| Crystal | Case | Functional | Remark | log10[uptake rate on Mo(110) / uptake rate on TiO2] at 250 °C |
|---|---|---|---|---|
| bare Mo(110) surface relative to amorphous TiO2 with 4.1 OH nm⁻² | initial uptake of MoO2Cl2 after the inhibitor butylphosphonic acid (100 Pa; a layer with a one-molecule gap in each cell wherever it stays), 10 Pa precursor partial pressure | transition-state theory on r²SCAN+rVV10 (no better than guessing on published processes) | this method missed its lab check on sticking probabilities; first steps on ideal surfaces, not a film's selectivity; one patch of a glass that a learned potential made; this approach missed its lab check on selectivity | 4.1 |